Calculated properties

Crystal & Symmetry & Case & expt. & Theory & Result \\
\hline
CaLuSeS & R3m & - & - & DFT (r2SCAN) & ρ 6.083 g/cm3; nearest-neighbor distance averaged over all atoms 2.764 Å; cell length a 3.950 Å; cell length c 19.76 Å; mean Lu-site bond distance (CN = 6) 2.768 Å \\
Pb$_{2}$HfOS$_{3}$ & Immm, No. 71 & - & - & hybrid DFT (HSE06) & ρ 7.532 g/cm3; nearest-neighbor distance averaged over all atoms 2.494 Å; cell length a 4.001 Å; unit-cell parameter b 4.951 Å; cell length c 15.69 Å; mean Pb-site bond distance (CN = 9) 3.185 Å \\
BaSi$_{2}$ & P6$_{3}$/mmc, No. 194 & - & BaSi2 (orthorhombic BaSi2 type, Pnma): density 3.54 g/cm³ & DFT (r2SCAN) & ρ 4.231 g/cm3; nearest-neighbor distance averaged over all atoms 2.721 Å; cell length a 4.036 Å; cell length c 10.77 Å; mean Ba-site bond distance (CN = 12) 3.567 Å \\
Hf$_{2}$NbC$_{2}$ & R-3m, No. 166 & - & - & DFT (PBEsol) & ρ 11.33 g/cm3; nearest-neighbor distance averaged over all atoms 2.225 Å; cell length a 3.220 Å; cell length c 23.20 Å; mean Nb-site bond distance (CN = 6) 2.266 Å \\
Mg$_{5}$Au & P4/mmm, No. 123 & - & - & DFT (r2SCAN) & ρ 4.208 g/cm3; nearest-neighbor distance averaged over all atoms 2.967 Å; cell length a 3.299 Å; cell length c 11.55 Å; mean Au-site bond distance (CN = 8) 2.805 Å \\
LiHSe & Amm2 & - & - & rev-vdW-DF2 & ρ 2.683 g/cm3; nearest-neighbor distance averaged over all atoms 1.898 Å; cell length a 3.841 Å; unit-cell parameter b 3.864 Å; mean Li-site bond distance (CN = 14) 3.178 Å \\
MgPbPAs & I2$_{1}$2$_{1}$2$_{1}$, No. 24 & - & - & DFT (r2SCAN) & ρ 5.040 g/cm3; nearest-neighbor distance averaged over all atoms 2.588 Å; cell length a 6.008 Å; unit-cell parameter b 6.103 Å; cell length c 12.13 Å; mean Pb-site bond distance (CN = 4) 2.667 Å \\
KAlSe$_{2}$ & I-42d, No. 122 & - & - & DFT (r2SCAN) & ρ 3.242 g/cm3; nearest-neighbor distance averaged over all atoms 2.611 Å; cell length a 7.214 Å; cell length c 8.819 Å; average distance d$_{avg}$ from Al to the 4 nearest atoms 2.396 Å \\
MgNiTh$_{2}$N$_{4}$ & Pmm2, No. 25 & - & - & DFT (r2SCAN) & ρ 8.322 g/cm3; nearest-neighbor distance averaged over all atoms 2.186 Å; cell length a 3.757 Å; unit-cell parameter b 4.175 Å; cell length c 7.672 Å; mean Ni-site bond distance (CN = 4) 2.089 Å \\
CaZn$_{2}$La & Fm-3m, No. 225 & - & - & DFT (r2SCAN) & ρ 5.054 g/cm3; nearest-neighbor distance averaged over all atoms 3.209 Å; cell length a 7.411 Å; mean Zn-site bond distance (CN = 8) 3.209 Å \\
zinc-blende GaN & F-43m, No. 216 & biaxially strained by +2% in the (110) plane & unstrained GaN (zincblende, F-43m): density 6.095 g/cm³ & DFT (r2SCAN) & ρ 5.900 g/cm3; nearest-neighbor distance averaged over all atoms 1.962 Å; d$_{min}$(Ga–first shell) 1.962 Å; longest Ga bond length in the first coordination shell 1.980 Å; strain component in the direction normal to (110) -0.988 % \\
NaMg$_{2}$InS$_{4}$ & I-42m, No. 121 & - & - & hybrid DFT (HSE06) & ρ 2.654 g/cm3; nearest-neighbor distance averaged over all atoms 2.495 Å; cell length a 5.944 Å; cell length c 11.14 Å; average distance d$_{avg}$ from S to the 4 nearest atoms 2.525 Å \\